Simulation summary

crystal & symmetry & method & maximum magnetic moment on an individual atom [μB] & volume magnetization μ$_{0M}$ [T] & min(E$_{non}$-FM) − E$_{FM}$ [meV per magnetic atom] \\
\hline
PdO (palladium oxide) & Fm$\bar{3}$m & r²SCAN & 0.98 & 0.00 & -153 \\